Formula, Symmetry, Case, Functional, n at 589 nm including e–h interaction, experiment
2H delafossite copper aluminum oxide, -, +0.8% [11-20] uniaxial strain, G0W0+BSE, 2.637, -
spinel zinc gallate, Fd-3m, +1.6% [001] uniaxial strain, HSE06+BSE, 2.001, "unstrained ZnGa2O4 (spinel, Fd-3m): refractive index 2.074 (single crystal, at 300 nm, ellipsometry)"